DFT results

the gas-phase abstraction WH2Cp2 + F → WHCp2 + HF by r2SCAN-D4//ωB97X-D3(BJ) (remark: the same calculation in ωB97M-V missed its lab check on transition metals' reaction enthalpies; strong spin-orbit coupling is left out) -> H(products) − H(reactants) at 298 K -254.3 kJ/mol
Ga_As defect near the Al₂O₃-on-In₀.₅Ga₀.₅As(110) interface, 3.1 Å into the In₀.₅Ga₀.₅As from interface 1, the upper (110) face of In₀.₅Ga₀.₅As against Al₂O₃, site bonded to 2 Ga + 2 In by TASK (remark: one site in one model; the same calculation in HSE06 missed its lab check) -> U_eff (q = +1) 0.02 eV, U_eff (q = 0) 0.98 eV, U_eff (q = -1) -0.05 eV
reaction Ir(cod)(Cp)* → Ir(cyclo[CCH2CH2CHCHCH2CH2CH])(Cp)* + H* on Ir(211) precovered with 1.6 (Cp) per nm², 1.82 nm² cell, cod: 1,5-cyclooctadiene by rev-vdW-DF2 (remark: the barrier may be far too high, as the path may not begin at the reactant's lowest pose) -> d_TS(C-H), breaking bond 1.48 angstrom, TS imaginary mode frequency with a frozen slab (absolute value) 611 cm⁻¹, total net Bader charge of the adsorbed species in the TS geometry -0.21 e, ZPVE correction to the forward barrier height -0.18 eV
O vacancy plus N close to the interface between amorphous Al₂O₃ and a MoS₂ monolayer, at a depth of 1.5 Å in amorphous Al₂O₃ from interface 1 by HSE06+D3(BJ) (remark: one site in one model; includes a wider rearrangement of the stack; its depth differs with its charge; this method missed its lab check) -> ε(+1/0) − E_VBM (monolayer MoS₂) 1.22 eV
H transfer from adsorbed Si₂H₆ to the Ni/Si-terminated NiSi(010) surface (unit cell with b < a < c) to give SiH₃SiH₂* and H* by harmonic transition-state theory on optB88-vdW//rev-vdW-DF2 (remark: the same calculation in rev-vdW-DF2 missed its lab check on barriers; further bonds break past the saddle) -> log10 of the reverse rate coefficient in s⁻¹ per surface site at 300 °C, for unit coverages of the reacting species 6.8, log10 of the probability of reaction per surface impingement from the gas at 300 °C 0.0
W5Si3 (space group I4/mcm), Cl at a vacancy of W near W on Si's site, replacing one 8h Si atom by r2SCAN meta-GGA (remark: not checked against measurements) -> formation energy relative to that of Cl on Si's site, at the 8h Si site -0.22 eV
•Al≡N3 dangling bond with the Al replaced by Ge, near the interface of Si₃N₄ on polar-face Al₀.₂₅Ga₀.₇₅N, in Al₀.₂₅Ga₀.₇₅N, 0.7 Å from the metal-polar Al₀.₂₅Ga₀.₇₅N(0001)/Si₃N₄ interface (no. 1) by HISS (remark: one site in one model; the defect moves or rebonds away from this site; the same calculation in HSE06 missed its lab check) -> energy of the +2/+1 transition level relative to the valence-band edge of Al₀.₂₅Ga₀.₇₅N 1.74 eV
amorphous multicomponent oxide with In, Ga and Zn cations in a mole ratio of 10:1:1, O atom (bonded to 3 In and 1 Zn; 2.80 Å from the defect) at an O vacancy (charge 0; the missing O was bonded to 4 In; nearest metals In at 1.5 Å, In at 1.9 Å, In at 2.4 Å, In at 2.6 Å and In at 3.7 Å) by r2SCAN meta-GGA (remark: not checked against measurements; a learned potential made the glass; includes a lasting rearrangement of the glass; with the core hole its sign may differ) -> initial-state O 1s core-level shift (CLS) from the mean O binding energy in the defect-free film 0.50 eV, ΔE_B(O 1s, initial state) with respect to the same site in the defect-free cell 0.41 eV
hydrogen-free a-SiOC containing 9 at.% carbon (Si₄₂C₁₀O₆₄ cell), reaction Si-O + H2S → Si-SH + H-O of one molecule with one Si-O bond, one bond selected for low E_TS, r = 1.68 Å, θ(Si–O–Si) = 125°, nearest neighbors of attacked Si: 3 O and 1 C, of leaving O: 2 Si by rev-vdW-DF2 on r2SCAN+rVV10 geometries (remark: the same calculation in r2SCAN+rVV10 missed its lab check on reaction energies; the glass is a bond-switching model) -> Δ_rE relative to the infinitely separated molecule and glass, negative if exoergic -0.51 eV
single layer of NbOI₂-type NbOBr₂, at +2% strain along the halogen-bridged axis with the other axis held, uniform polarization reversal at fixed lattice, s is the path length over all atoms by r2SCAN+rVV10 (remark: not checked against measurements) -> energy relative to the starting structure at path length s = 0.03 Å 1.6 meV per 8-atom cell, energy relative to the starting structure at path length s = 0.08 Å 9.1 meV per 8-atom cell, energy relative to the starting structure at path length s = 0.13 Å 15.0 meV per 8-atom cell, energy relative to the starting structure at path length s = 0.18 Å 9.9 meV per 8-atom cell, energy relative to the starting structure at path length s = 0.23 Å 5.9 meV per 8-atom cell
La on a Hf site at the (011) twin boundary of monoclinic HfO₂, substituting on the most compressed Hf site, charge -1, one solute atom per 1.13 nm² by r2SCAN meta-GGA (remark: not checked against measurements; no finite-size charge correction; the two grains differ in potential) -> ΔE_seg from a substitutional site in bulk HfO₂ (negative = attractive) -0.66 eV
a-GaZnO (Ga:Zn = 1:2), Zn atom (bonded to 4 O at 1.84 to 2.01 Å), quenched, defect-free, sample ID 7 by HSE06 on r2SCAN geometries (remark: such values missed their lab check; a learned potential made the glass) -> ⁶⁷Zn NMR quadrupolar coupling parameter C_Q 21.3 MHz
Hf(NEtMe)4 adsorbed on Si(111), with one Cl on each top Si atom, undissociated, 0.65 molecules/nm² by rev-vdW-DF2//r2SCAN+rVV10 (remark: not checked against measurements; the gap nearly closes, so it's sensitive to the cell and method) -> binding energy to the surface (negative if bound) -0.63 eV
CO₂ on O-precovered Ru(101̄5) (14.8 O/nm²), surface cell area 1.35 nm² by r2SCAN+rVV10//rev-vdW-DF2 (remark: the same calculation in rev-vdW-DF2 missed its lab check on clean surfaces; the search may have missed a lower arrangement of the layer) -> ΔE_ads (negative for stable adsorption) -0.45 eV
amorphous multicomponent oxide with In, Ga and Zn cations in a mole ratio of 3:1:1, O atom (bonded to 4 In; 3.26 Å from the defect) at an O vacancy holding two H (charge +2; as one H on metal and a hydroxyl; the missing O was bonded to 4 In; nearest metals In at 2.1 Å, In at 2.5 Å, In at 2.6 Å, In at 3.1 Å and In at 3.7 Å) by r2SCAN meta-GGA (remark: not checked against measurements; a learned potential made the glass; without the cell's charged background, about 0.2 eV higher per unit of positive charge; with the core hole its sign may differ) -> initial-state O 1s core-level shift (CLS) from the mean O binding energy in the defect-free film 0.35 eV, ΔE_B(O 1s, initial state) with respect to the same site in the defect-free cell -0.07 eV
amorphous Si₄₀C₄₄H₆₀ (SiC:H, [H] = 42 at.%), reaction Si-H + HBr → Si-Br + H2 of one molecule with one Si-H bond, one typical site, r(Si–H) = 1.49 Å, CN of attacked Si = 2 H + 2 C, CN of leaving H = 1 Si by r2SCAN on r2SCAN+rVV10 geometries (remark: the same calculation in r2SCAN+rVV10 missed its lab check on reaction energies; the glass is a bond-switching model) -> ΔE_r (free gas + empty glass → reacted glass + free gaseous byproduct, < 0 if favorable) 0.18 eV
polar orthorhombic (Pca21) ZrO2 with La on 3.12% of the cation sites and V on 3.12% of the cation sites, stress-free, one quasi-random Zr30LaVO64 cell, uniform polarization reversal with oxygen crossing the cation planes, through Pbcm by r2SCAN meta-GGA (remark: the same calculation in r2SCAN+rVV10 missed its lab check; real films switch at far lower fields) -> homogeneous-switching coercive field from the path's steepest slope, forward 13.0 MV/cm, intrinsic coercive field from max. dE/dP along the path, backward switching 11.9 MV/cm
a-GaZnO (Ga:Zn = 5:1), 60 Ga atoms, quenched, defect-free, sample ID 7 by HSE06 on r2SCAN geometries (remark: such values missed their lab check; a learned potential made the glass) -> mean absolute ⁷¹Ga quadrupolar coupling constant C_Q over all sites 17.5 MHz, mean absolute ⁷¹Ga quadrupolar coupling constant C_Q over the 41 sites coordinated by 4 O atoms 16.9 MHz, mean absolute ⁷¹Ga quadrupolar coupling constant C_Q over the 16 sites coordinated by 5 O atoms 17.9 MHz, mean absolute ⁷¹Ga quadrupolar coupling constant C_Q over the 3 sites coordinated by 6 O atoms 22.5 MHz
α-Al₂O₃, hafnium-vacancy pair (Hf(Al)–V(O)), charge 0, spin 1/2, about C1 symmetry, nucleus: Al with 5 O at 1.88 to 2.02 Å, 2.91 Å from the atom with the most spin by HSE06 hybrid DFT -> aluminum-27 nuclear quadrupole coupling eQV_zz/h -6.23 MHz, asymmetry of the EFG tensor 0.42, N↑ − N↓ in the atom's Voronoi cell 0.103 electrons, integrated s spin density inside the atomic PAW sphere 0.019 electrons, l = 1 component of the spin population in the atom's PAW sphere 0.019 electrons, d contribution to the site's PAW-sphere spin magnetisation 0.005 electrons
O vacancy occupied by a single H atom in amorphous Ga-Sn-Zn-O (Ga:Sn:Zn = 1:2:4), defect charge 0, H bridging Zn and Ga at 1.62 and 1.65 Å respectively, H to nearest O 2.61 Å by r2SCAN meta-GGA (remark: a learned potential made the glass) -> Q_B(H) -0.46 e
gas-phase ion-pair formation e⁻ + WO2(OtBu)2 → WO(OtBu)2⁺ + O⁻ + e⁻ by r2SCAN-D4//ωB97X-D3(BJ) (remark: not checked against measurements) -> reaction threshold energy from thermochemistry at 0 K 12.37 eV
4H-SiC, silicon-silicon pair (Si(C)–Si(C)), 4H polytype, charge +1, Cs symmetry, local vibrational mode: the 3rd highest of 3, in a phonon gap by HSE06 at r2SCAN's lattice (remark: its lab check passed, but had no case like this) -> harmonic frequency 650 cm⁻¹
fluorinated wurtzite ZnO(101̄0) with 11.9 F/nm², ligand transfer F* + CH3COOH → CH3COO* + HF, which hands CH3COO to a top Zn atom (originally bonded to 4 F and 1 O), 1.34 nm² surface cell by r2SCAN+rVV10 (remark: this method missed its lab check on barriers; a lower path may exist; the surface is metastable, as it has a lower form) -> activation barrier relative to the adsorbed state 0.58 eV, transition state energy with respect to the separated reactants -0.78 eV, reverse reaction barrier with the products still adsorbed 0.12 eV, overall activation energy with desorption included, taken as the largest climb from any state to a later one 1.04 eV
atomic H adsorbed on Si-terminated Mo3Si(110) precovered with 17.7 H per nm², 1.35 nm² cell by rev-vdW-DF2 (remark: this method missed its lab check on clean surfaces; the layer rearranges into a higher form than its reference, and a lower one may exist; an adsorbed state may be short-lived; the search may have missed a lower arrangement of the layer) -> formation energy relative to H₂(g) -0.01 eV, adsorption energy penalty vs. the clean surface (positive = weaker binding) 0.08 eV